DFT results

Formula	Symmetry	Functional	Rigidity modulus [GPa]	E [GPa]
Fe₃Ir₄	No. 139	DFT (r2SCAN)	139	353